Calculated properties

With Stillinger-Weber (force field), we obtain for Hg3S2Se (P63mc) a volume per atom of 26.1 Å³/atom.

Calculations on Ti3Ni2Ga3 (P-62m) (on the lattice of Ti3Ru2Ga3) with rev-vdW-DF2 yield a density of states within about 0.2 eV of the Fermi energy of 0.956 states/eV per atom.